Simulation summary

Crystal; Space group; Case; Method; Remark; Result
KAg3CdC6N6; P312; neutral vacant N site (Va_N), 34 atoms per supercell; DFT (PBEsol); -; "mean outward shift of the defect site's first shell of neighbours -0.192 Å; largest shift of a host atom 1.117 Å"
LuCuO3; Pnma; F-on-O substitution (F_O) (next to 2 Cu), site fraction 1/24; DFT (PBEsol); -; computed gap between filled and empty levels 0.000 eV
HfTiCu; I4mm; -; AM05; doubtful: it includes the strain energy of another functional's geometry; formation energy -0.1 eV/atom
A15 Ti3Pt; -; Ca-on-Pt substitution (Ca_Pt), site fraction 1/8; DFT (PBEsol); -; density of states within about 0.4 eV of the Fermi level 1.220 states/eV per atom
TaNbRu6; I4/mmm; -; r2SCAN+SOC; -; density of states within about 0.4 eV of the Fermi level 1.071 states/eV per atom
(100) CdHg2SeTe2 surface; Cmc2_1; t_film = 13.5 Å; r2SCAN+SOC; doubtful: it includes the strain energy of another functional's geometry; surface energy 0.1 J/m2
PdNiSb; F-43m; Pb-on-Sb substitution (Pb_Sb), site fraction 1/8; DFT (PBEsol); -; density of states within about 0.4 eV of the Fermi level 0.684 states/eV per atom
HfZr4Ag; P4/mmm; -; HSE06 hybrid DFT; -; computed band gap 0.0 eV
(010) W4Ni3 surface; Cm; t_film = 5.3 Å; WC; doubtful: it includes the strain energy of another functional's geometry; surface energy 3.0 J/m2
Ca3SbBr3; Pm-3m; neutral Br-on-Sb antisite defect (Br_Sb), 28-site supercell, all Δμ = 0 relative to the elemental phases; PBEsol+D3(BJ)-ATM; doubtful: it includes the strain energy of another functional's geometry; formation energy 0.6 eV
Hf3ZrS5Te3; Pm; neutral vacant Hf site (Va_Hf) (4-fold site), 24-site supercell, all Δμ = 0 relative to the elemental phases; rVV10; -; formation energy 5.1 eV
In2GaSe3; C2/m; neutral vacant In site (Va_In) (next to 1 In and 3 Se), 36-site supercell, all Δμ = 0 relative to the elemental phases; HSE06+D3(BJ); doubtful: it includes the strain energy of another functional's geometry; formation energy 3.7 eV
Ti5In2N3; R-3m; Ge-on-In substitution (Ge_In), site fraction 1/8; r2SCAN meta-GGA; -; substitution energy 0.0 eV
BaEu2NiO5; Immm; (100) surface, 5.7 Å film; DFT (PBEsol); -; "density of states within about 0.2 eV of the Fermi level 1.560 states/eV per atom; spin polarisation near the Fermi level 99.99 %; largest spin moment on one atom 6.334 μB"
Al6N5As; R3; Er-on-Al substitution (Er_Al) (site 2 of 4), site fraction 1/12; DFT (PBEsol); -; "lattice constant a 5.653 Å; lattice constant c 15.96 Å; mean distance from the doped site to its 3 nearest neighbours 2.196 Å; change in volume per atom 2.932 %"
HfSn3S5Se3; Pm; -; r2SCAN+rVV10+SOC; -; mean electron effective mass 0.48 m_e
MoSi2 (molybdenum disilicide); Pnma; (001) surface, t_film = 4.2 Å; HISS; doubtful: it includes the strain energy of another functional's geometry; surface energy 2.9 J/m2
(010) Tl5BiTe4 surface; C2/m; t_film = 9.0 Å; DFT-LDA; -; computed band gap 0.6 eV
Sr2CdO3; P-3m1; (10-10) surface, 12.3 Å film; DFT (PBEsol); -; computed band gap 1.5 eV
Ba5InSi2; I4/mcm; neutral Si vacancy, 32-atom cell; r2SCAN+rVV10; -; density of states within about 0.4 eV of the Fermi level 0.764 states/eV per atom
Ba3HfSn2O9; P-3m1; -; B1WC; -; "computed widest gap near the Fermi level 4.064 eV; computed gap between filled and empty levels 4.064 eV"
KNa2CrO4; I-42m; (100) surface, 8.6 Å film; r2SCAN meta-GGA; -; electron affinity 3.8 eV
CuSiO3 (copper metasilicate); Pmma; Ge-on-O substitution (Ge_O) (2-fold site), site fraction 1/24; DFT (PBEsol); not the ground state; "net spin moment of the cell 8 μB; largest spin moment on one atom 0.680 μB"
Pd2AgAuZn; Cmcm; -; PET-OMAD-S (machine-learned potential); -; bulk modulus 154 GPa
La3Mn2N5; Immm; (100) surface, 3.6 Å film; PBEsol+SOC; not the ground state; surface energy 1.1 J/m2
(001) Ti4Mo3 surface; C2/m; t_film = 10.4 Å; HSEsol; -; computed band gap 0.0 eV
Zr4Sb2AsP; P-3m1; neutral As vacancy, 32-atom cell, from the pure elements; r2SCAN meta-GGA; -; formation energy 4.6 eV
Pb2GeBr6; P-31m; sheet, 2 monolayers; r2SCAN+rVV10; -; mean electron effective mass 0.32 m_e
CsKNaP; P-3m1; neutral K vacancy, 32-atom cell; r2SCAN meta-GGA; -; "mean outward shift of the defect site's first shell of neighbours -0.135 Å; largest shift of a host atom 0.387 Å"
LuCo3B2; P6/mmm; Zr-on-Lu substitution (Zr_Lu), site fraction 1/6; DFT-LDA; -; density of states within about 0.4 eV of the Fermi level 0.578 states/eV per atom
LaYLu2O6; Pmn2_1; -; HSE06 hybrid DFT; -; "onset of strong absorption (10 per μm) 6.608 eV; reflectance at 589 nm 11.96 %; refractive index at 589 nm 2.057; extinction coefficient at 589 nm 0.000; refractive index at 193 nm 2.742; extinction coefficient at 193 nm 0.012"
double perovskite Sr2InSbO6; -; neutral In-on-Sb antisite defect (In_Sb), 40-site supercell, all Δμ = 0 relative to the elemental phases; optB88-vdW; doubtful: it includes the strain energy of another functional's geometry; formation energy 4.2 eV